Simulation summary

Q: What does PBEsol ΔSCF on r2SCAN+rVV10 geometries give for a surface Ni atom (bonded to 6 Al and 4 Ni, and to Si of the adsorbate; 0.2 Å below the adsorbate-free surface's top heavy atom) beside reacted SiI4 (split into Si (on Al and Ni) and 4 × I (on Al and Ni)) on bare (110) face of NiAl (1.08 nm⁻² coverage) (remark: its lab check passed, but had no case like this; other products may be lower)?
A: The BE(Ni 2p3/2) relative to the Fermi edge with single-line experimental calibration is 853.03 eV and the Ni 2p3/2 chemical shift referenced to the substrate's own Ni 2p3/2 line is 0.16 eV.

Task: estimate the RPBE ΔSCF on r2SCAN+rVV10 geometries result for a surface Ni atom (bonded to 5 Si, and to Al of the adsorbate; 0.1 Å below the adsorbate-free surface's top heavy atom) beside reacted AlMe2Cl (split into CH3AlCl (on Ni and Si) and CH3 (on Si)) on clean NiSi(010) slab (Miller indices referred to the Pnma cell with b shortest) (0.89 nm⁻² coverage) (remark: its lab check passed, but had no case like this; the thin slab distorts; the surface is metastable, as it has a lower form; its calibration, in a metal, may not carry over; other products may be lower).
Answer: BE(Ni 2p3/2) relative to the Fermi edge with single-line experimental calibration 853.25 eV